Computed values

tetragonal manganese titanium oxide MnTi2O4 in I41/amd, #141 by GGA-PBEsol → electronic density of states near the Fermi level (within about 0.4 eV) 0.535 states/eV per atom, degree of spin polarisation around EF -29.73 %, largest local spin magnetic moment μ_spin 3.772 Bohr magnetons
orthorhombic barium silver silicide BaAgSi in Immm, #71 by r2SCAN+SOC → electronic density of states near the Fermi level (within about 0.4 eV) 0.592 states/eV per atom